Computed values

r2SCAN+rVV10 gives a surface Si atom (bonded to Si and Ge, and to O of the adsorbate; 0.7 Å below the adsorbate-free surface's top heavy atom) beside reacted N2O (split into N2 (with no bond to the surface) and O (on Si)) on clean, dimerized Si0.5Ge0.5(100) with p(2x2) dimer buckling (0.82 nm⁻² coverage) (remark: one random arrangement of the alloy; other products may be lower) a bond length Si-Si of 2.31 Å, a bond length Si-Ge of 2.40 Å and a bond length Si-O (to the adsorbate) of 1.62 Å.